DFT results

(10-11) Ag2 Cu2 In1 surface [#166], 5.0-Å-thick slab | PBEsol | calculated band gap: 0.00 eV
Bi4 Ca1 Li8 Sr1 [#10] | HSE06 | calculated band gap: 0.89 eV
(11-20) Ga4 Hg1 P4 Se1 surface [#160], 5.8-Å-thick slab | HISS+SOC | ionization potential (IP): 6.21 eV
Al2 C1 O1 [#122], neutral H interstitial defect (H_i), 32 atoms per supercell | vdW-DF | calculated widest DOS gap near the Fermi level EF: 2.007 eV | calculated E_gap (HOMO-LUMO): 0.000 eV
Mg1 O3 Zn2 [#156], Ag incorporated on the Zn sublattice (Ag_Zn) (site 4 of 4), 1/16 substitution | r2SCAN | substitution energy: 4.22 eV
LaPt2Zn2 [I4/mmm] | PBEsol | bulk elastic modulus: 119 GPa
(11-20) Ge1 Ir1 La1 surface [#194], 4.3-Å-thick slab | PBEsol (remark: doubtful) | WF: 3.32 eV
Ag1 Ge2 Sr2 [#12], neutral Ag monovacancy (V_Ag), 30 atoms per supercell | r2SCAN | near-Fermi-level density of states (DOS, window half-width ≈ 0.4 eV): 0.423 states/eV per atom
H6 Os1 Sr2 [#225], neutral Sr monovacancy (V_Sr), 72-atom host supercell, chemical potentials taken from the elemental phases | r2SCAN+D3(BJ) | ΔEf: 6.37 eV
(110) Co2 Cu1 Zr3 surface [#123], 4.5-Å-thick slab | r2SCAN | calculated band gap: 0.00 eV
Hf4Pt4AlInSb2 [I-4] | N12 | cell volume per atom: 20.3 A^3/atom
Cr1 F6 Na1 [#225] | r2SCAN | unit cell dimension a: 8.065 Å | mass per unit volume: 2.393 g/cm^3 | mean nearest-neighbour (NN) spacing: 1.828 Å | closest atom–atom distance: 1.766 Å
(100) La1 Pd1 Ru1 Si2 surface [#119], 6.2-Å-thick slab | r2SCAN | surface energy per unit area: 1.70 J/m2
(001) Fe2 Mn1 Pt8 surface [#12], 11.8-Å-thick slab | vdW-DF2 | WF: 5.28 eV
Cd5 Mg1 S2 Te4 [#8], neutral Mg interstitial (Mg_i), 24 atoms per supercell | evGW0@PBEsol | calculated widest DOS gap near the Fermi level EF: 1.105 eV | calculated E_gap (HOMO-LUMO): 1.105 eV
C4 Si3 Ti1 [#8] | OFR2 | calculated Eg (direct): 2.110 eV
Au2 Mg4 Ni1 [#166] | PBEsol (remark: without LO-TO splitting) | highest Γ-point phonon frequency: 286 cm⁻¹
Rb2AgBiCl6 [I4/m], Se substituting for Cl (4-fold site), 1 in 18 | MACE-MPA-0+D3(BJ) (machine-learned potential) | substitution energy: 2.23 eV
La4 Mn1 O1 S6 [#186], neutral S monovacancy (V_S) (5-fold site), 24 atoms per supercell | r2SCAN (remark: not the ground state; doubtful: the run may have ended in a false, metastable or unconverged electronic or spin state) | net spin magnetic moment per cell: 8 Bohr magnetons | largest atomic spin magnetic moment: 4.158 Bohr magnetons
hexagonal ZnSe, C incorporated on the Zn sublattice (C_Zn), 1/18 substitution | PBEsol | substitution energy: 6.06 eV
Zn3P2O8 [P-1] | PBEsol | heat of formation: -1.99 eV per atom [measured: Zn3P2O8 (phase not stated): formation enthalpy -2892 kJ/mol, or -2.306 eV/atom (298 K)]
Ca1 O4 Rh3 [#223], neutral O monovacancy (V_O), 32-atom host supercell, chemical potentials taken from the elemental phases | HSE06 (remark: doubtful: it includes the strain energy of another functional's geometry) | ΔEf: 3.72 eV
(100) B2 Pb1 Se4 surface [#97], 7.4-Å-thick slab | r2SCAN+rVV10 | surface energy per unit area: 0.36 J/m2
galena (PbS), neutral Pb interstitial (Pb_i), 32 atoms per supercell | PBEsol | calculated E_gap (HOMO-LUMO): 0.000 eV